First-principles data

* [YBr(H2O)7]²⁺ complex in water, square antiprismatic, spin multiplicity 1: ωB97M-V/SMD//B3LYP-D4 with no outer waters Wiberg bond order from Y to Br 0.57, lowest Wiberg bond order from Y to water 0.30, highest Wiberg bond order from Y to water 0.32